Calculated properties

1. K1 N2 V1 (space group Fd$\bar{3}$m): DFT (LDA) (remark: doubtful) harmonic mean of the directional hole effective masses 0.253 mₑ
2. Pb5 S1 Te5 Zn1 (space group P3m1): PET-OMat-S+D3(BJ) (machine-learned potential) (remark: without LO-TO splitting) maximum zone-center phonon frequency (no LO-TO splitting) 218 1/cm